First-principles data

formula & symmetry & theory & result \\
\hline
Ba1 Ca2 Ir1 O5 & Immm & r2SCAN & barium 5p occupation number per atom 5.9; Ba 5p-band center vs. EF (occupied states) -12.52 eV; iridium 5d occupation number per atom 6.7; Ir 5d-band center vs. EF (occupied states) -3.84 eV; oxygen 2p occupation number per atom 5.2; O 2p-band center vs. EF (occupied states) -3.64 eV \\
Am3 La1 Mn4 O12 & Pm & HSE06 & calculated bandgap energy 1.58 eV \\
Ag1 O8 Sc1 W2 & C2/c & r2SCAN & K/μ 2.90; longitudinal acoustic velocity 5.06 km/s; transverse acoustic velocity 2.46 km/s; mean acoustic wave velocity 2.76 km/s; ΘD 356 K; theoretical minimum κL 1.0 W/(m·K) \\
SrInP & Pnma & r2SCAN+rVV10 & ε1 at 633 nm 16; ε2 at 633 nm 6.1 \\